Computed values

## Hg3SbI3 (Pm)
r²SCAN+rVV10 results
shortest Hg–Sb distance: 2.67 angstrom
shortest Hg–I distance: 2.75 angstrom

## rubidium thallium gallium chloride RbTlGa2Cl8 (R-3)
r²SCAN+rVV10 results
shortest Ga–Cl distance: 2.17 angstrom
shortest Tl–Cl distance: 3.30 angstrom
shortest Rb–Cl distance: 3.38 angstrom

## Pt12Cu3Al intermetallic (P4/mmm)
r2SCAN results
shortest Pt–Cu distance: 2.73 angstrom
closest Pt–Pt contact distance: 2.73 angstrom
shortest Pt–Al distance: 2.74 angstrom

## Sr3RhTi2O9 (P4/mmm)
r2SCAN results
shortest Ti–O distance: 1.93 angstrom
shortest Rh–O distance: 1.96 angstrom
shortest Sr–O distance: 2.76 angstrom

## AgGa8Al5 (I-4)
r2SCAN results
shortest Ga–Al distance: 2.58 angstrom
closest Ga–Ga contact distance: 2.62 angstrom
shortest Ag–Ga distance: 2.72 angstrom

## Ti4C3P (P63/mmc)
r2SCAN results
shortest Ti–C distance: 2.11 angstrom
shortest Ti–P distance: 2.51 angstrom

## As2I4 (P-1)
r²SCAN+rVV10 results
closest As–As contact distance: 2.49 angstrom
shortest As–I distance: 2.59 angstrom

## Mg4PdZn3 intermetallic (P4/mmm)
r2SCAN results
shortest Mg–Pd distance: 2.73 angstrom
shortest Mg–Zn distance: 2.81 angstrom

## barium actinium manganese oxide BaAc2Mn2O7 (I4/mmm)
r²SCAN+U results
shortest Mn–O distance: 1.99 angstrom
shortest Ac–O distance: 2.53 angstrom
shortest Ba–O distance: 2.81 angstrom

## MgRh2In intermetallic (P4/mmm)
r2SCAN results
shortest Mg–Rh distance: 2.73 angstrom
shortest Rh–In distance: 2.73 angstrom

## Fe3Ir3Ga2 intermetallic (Pmmm)
r2SCAN results
closest Fe–Fe contact distance: 2.55 angstrom
shortest Ir–Ga distance: 2.57 angstrom
shortest Fe–Ir distance: 2.58 angstrom

## C2H8FN4O4P (Cc)
r²SCAN+rVV10 results
shortest H–N distance: 1.01 angstrom
shortest H–O distance: 1.02 angstrom
shortest C–O distance: 1.24 angstrom
shortest C–N distance: 1.32 angstrom
shortest P–O distance: 1.49 angstrom
shortest P–F distance: 1.58 angstrom

## TiCoGa intermetallic (P-62m)
r2SCAN results
shortest Co–Ga distance: 2.43 angstrom
shortest Ti–Co distance: 2.59 angstrom

## gamma-Cu3Sn (Fm-3m)
r2SCAN results
closest Cu–Cu contact distance: 2.63 angstrom
shortest Cu–Sn distance: 2.63 angstrom

## scandium iron silicide ScFeSi (Pnma)
r2SCAN results
shortest Fe–Si distance: 2.40 angstrom
shortest Sc–Si distance: 2.71 angstrom

## CaGa2Si2 (P-3m1)
r2SCAN results
shortest Ga–Si distance: 2.46 angstrom
shortest Ca–Si distance: 3.05 angstrom

## Tl2Ni2TeO6 (C2/m)
r²SCAN+U results
shortest Te–O distance: 1.95 angstrom
shortest Ni–O distance: 2.10 angstrom
shortest Tl–O distance: 2.79 angstrom

## Ba3Rh4Sn16 intermetallic (I4/mmm)
r2SCAN results
shortest Rh–Sn distance: 2.66 angstrom
closest Sn–Sn contact distance: 2.77 angstrom
shortest Ba–Sn distance: 3.80 angstrom

## BaPt2In2 intermetallic (P4/nmm)
r2SCAN results
shortest Pt–In distance: 2.71 angstrom
shortest Ba–Pt distance: 3.48 angstrom

## scandium neptunium oxide ScNpO4 (Cmmm)
r2SCAN results
shortest Np–O distance: 2.05 angstrom
shortest Sc–O distance: 2.07 angstrom

## Sc6RhAl2 (P-62m)
r2SCAN results
shortest Sc–Rh distance: 2.65 angstrom
shortest Sc–Al distance: 3.01 angstrom

## chromium hafnium nitride CrHfN2 (I41/amd)
r2SCAN results
shortest Cr–N distance: 2.12 angstrom
shortest Hf–N distance: 2.20 angstrom

## barium platinum silver arsenide Ba2Pt4AgAs3 (P-4m2)
r2SCAN results
shortest Pt–As distance: 2.50 angstrom
shortest Pt–Ag distance: 2.66 angstrom
shortest Ba–Ag distance: 3.40 angstrom

## Sc3NiZn2 (Cmmm)
r2SCAN results
shortest Sc–Ni distance: 2.70 angstrom
shortest Sc–Zn distance: 2.85 angstrom

## cesium indium phosphide Cs2InP (Amm2)
r²SCAN+rVV10 results
shortest In–P distance: 2.61 angstrom
shortest Cs–P distance: 3.68 angstrom

## potassium calcium neptunium chloride KCaNpCl6 (P-31c)
r²SCAN+rVV10 results
shortest Ca–Cl distance: 2.73 angstrom
shortest Np–Cl distance: 2.75 angstrom
shortest K–Cl distance: 3.11 angstrom

## VMo5 intermetallic (Cmmm)
r2SCAN results
closest Mo–Mo contact distance: 2.70 angstrom
shortest V–Mo distance: 2.70 angstrom

## strontium calcium lanthanum telluride Sr3Ca2LaTe6 (C2/m)
r²SCAN+rVV10 results
shortest Ca–Te distance: 3.19 angstrom
shortest La–Te distance: 3.24 angstrom
shortest Sr–Te distance: 3.28 angstrom

## cesium rubidium silver arsenide CsRbAgAs (P21/m)
r²SCAN+rVV10 results
shortest Ag–As distance: 2.53 angstrom
shortest Rb–As distance: 3.56 angstrom
shortest Cs–Rb distance: 3.66 angstrom

## KCdPS4 (P21/m)
r²SCAN+rVV10 results
shortest P–S distance: 2.03 angstrom
shortest Cd–S distance: 2.62 angstrom
shortest K–S distance: 3.12 angstrom

## TiSbS2 (C2/c)
r2SCAN results
shortest Ti–S distance: 2.42 angstrom
shortest Sb–S distance: 2.77 angstrom

## Rb3(B12H12)Br (R-3m)
r2SCAN results
shortest B–H distance: 1.19 angstrom
shortest Rb–H distance: 2.97 angstrom
shortest H–Br distance: 3.32 angstrom